First-principles data

Compound & Case & Functional & Remark & Result \\
\hline
dissociation of adsorbed SiH2 into adsorbed SiH and H on Mo/Si-terminated tetragonal MoSi2(110) & - & r2SCAN+rVV10//rev-vdW-DF2 & not checked against measurements & ΔrE for separately adsorbed species 0.13 eV \\
gaseous Pd(hfac)2⁻ & anion of: bis(hexafluoroacetylacetonato)palladium & ωB97M-V//ωB97X-D3(BJ) & - & spin multiplicity of the lowest electronic state 2 \\
(001)-cut slab of θ-Al2O3 (C2/m) with 2 cationic layers and vacuum on both sides & hkl relative to a 11.8 Å × 2.9 Å × 5.6 Å cell, unpassivated & r2SCAN+rVV10 & not checked against measurements; the film left that phase as it relaxed, and what it became depends on the search; the k-mesh can miss a band edge & ionization energy averaged over both surfaces 6.84 eV; electron affinity averaged over both surfaces 3.02 eV; calculated E_gap (counting any surface states) 3.83 eV \\
non-crystalline silicon oxycarbide containing 9 atom % C but no H (simulation cell Si42C10O64) & one N2 molecule, one amorphous cell, at its Si7O7 ring bottleneck, nearest atom 2.31 Å from the center in the gas-free matrix, minimum penetrant–matrix distance N–O 2.52 Å & PBE0-D3(BJ) on r2SCAN+rVV10 geometries & not checked against measurements; the glass is a bond-switching model; for the intact gas, which may also react with the glass & percolation barrier for permeation through the glass, measured from the free gas 0.85 eV; overall diffusion barrier along the optimal minimum-energy path (MEP) through the glass, referenced to the lowest-energy site 1.16 eV \\